First-principles data

| Formula | Symmetry | System | Functional | Remark | Conduction-band effective mass [mₑ] | experiment |
|---|---|---|---|---|---|---|
| BC8 carbon | - | under biaxial strain of -1.2% in the (110) plane | DFT-PBEsol | - | 0.43 | unstrained C (diamond, Fd-3m): electron mass 0.386 m_e (single crystal, conductivity, time-resolved cyclotron resonance) |
| Na5F3Cl2 | R-3m, rhombohedral | at 3 GPa | DFT-r2SCAN | - | 0.53 | - |
| Si2GeO6 | C2, monoclinic | +3.6% (001) biaxial strain, out-of-plane dimension fixed | DFT-PBEsol | - | 0.54 | - |
| Al2YN3 | Cm, monoclinic | - | DFT-PBE | - | 0.27 | - |
| AlSc2YN4 | Cm, monoclinic | +1.5% (100) biaxial strain, out-of-plane dimension fixed | DFT (LDA) | - | 0.27 | - |
| germanium difluoride | Pnma, orthorhombic | - | DFT-PBE | doubtful: it relaxed to a cell whose proportions differ from the given one's by over 8% | 1.02 | - |
| InAlGaB5N8 | Pm, monoclinic | under biaxial strain of -0.75% in the (001) plane | revPBE | - | 0.81 | - |
| lithium scandate | P41212, tetragonal | - | DFT-r2SCAN | - | 0.62 | - |
| ordered HfTe0.5Se0.5S | - | 2D form, biaxially strained in plane by +1.5% | DFT (LDA) | - | 0.42 | - |
| InGaSe2 | P-6m2 | - | PBE+D3(BJ) | - | 0.08 | - |
| cubic caesium antimonide | Fm-3m, cubic | uniaxial strain ∥ [110]: -2.4% | RPBE | - | 0.21 | - |
| ordered In0.5Al0.5P | P3m1, trigonal | - | DFT-PBEsol | - | 0.36 | - |
| ordered Ba0.5Ca0.5TiO3 | P4/mmm, tetragonal | [110]–[001] shear strain: +4.5% | DFT-PBEsol | - | 0.55 | - |
| Nb2YLaO8 | P2, monoclinic | under biaxial strain of +0.75% in the (100) plane | DFT-r2SCAN | - | 1.94 | - |
| GaScYN3 | P3m1, trigonal | - | AM05 | - | 0.36 | - |
| HfSSe | C2/m, monoclinic | [010]–[001] shear strain: +1.5% | PBE+D3(BJ) | doubtful | 0.41 | - |